First-principles data

Compound & Space group & System & Method & Result \\
\hline
MgLaYAl & F-43m, no. 216 & Ba atom occupying a La lattice site (Ba_La), 1 out of 8 & GGA-PBEsol & density of states within about 0.4 eV of the Fermi energy 0.720 states/eV per atom \\
VTaC2 & C2/m & (100) surface, 6.5 Å film & r²SCAN+SOC & E_vac − EF 3.73 eV \\
WNbSi2P2 & P4mm, no. 99 & - & rVV10 & density of states within about 0.4 eV of the Fermi energy 0.304 states/eV per atom \\
Sc2Pd2Sn & R-3m, no. 166 & - & r²SCAN+SOC & cell volume per atom 18.3 Å³ per atom \\